Simulation summary

[PBEsol] CaSb (calcium antimonide) [P6₃/mmc], (101̄0) facet, d_slab = 4.1 Å (remark: doubtful: the cells may differ in a second way, such as a distortion that only some of them made, so their differences needn't come from the stated change): surface energy = 0.59 J/m²